Computed values

* O vacancy with added F near the Si4O5N2/Si(001) interface, depth in a-Si4O5N2 = 0.6 Å, relative to interface 1: HSE06 (remark: one site in one model; not checked against measurements) F passivation (binding) energy vs. interstitial F at 4.7 Å depth in amorphous Si4O5N2, E_F − E_V = 0 in Si, positive if bound 3.23 eV, F binding energy (positive if bound) relative to interstitial F 4.7 Å into amorphous Si4O5N2, Fermi level at mid-gap of Si 2.22 eV, fluorine binding energy relative to the interstitial 4.7 Å inside amorphous Si4O5N2, with the Fermi level at the silicon conduction band minimum (positive if bound) 2.17 eV